Calculated properties

## BaAs3 [P21/c], (100) surface, 12.9 Å film
r2SCAN+D3(BJ)-ATM results
electron affinity (EA): 2.4 eV